r²SCAN gives ordered Al0.2Sc0.8N [I4/m, #87] a bulk modulus of 219 GPa.

OFR2 gives VMnAl2 [P4/mmm, #123] a net moment of 0.6 μB/atom.

HSE gives LaLi5 [F-43m] an energy of formation of 0.1 eV/atom.

HSE gives WGeO4 [Pnna, #52] (-1% biaxial strain in the (001) plane) a calculated smallest direct gap of 1.908 eV.

HSE06+D3 predicts that InGa7Se5S3 [P3m1, #156] (at 3 GPa) has a change in volume of -8.547 %.

When unstrained V3Sn (A15, Pm-3n) is measured, the band gap is 0 eV (a metal, no gap). HSE12s predicts that A15 V3Sn [Pm-3n, #223] (-1% biaxial strain in the (111) plane) has a calculated band gap of 0.0 eV.

HSE06+D3(BJ) gives C28H30O2S2 [P-1, #2] (at 2 GPa) a calculated smallest direct gap of 1.409 eV.

SCAN predicts that indium selenide bromide (InSeBr) [P2_1/m, #11] has a mean electron mass of 0.22 m_e.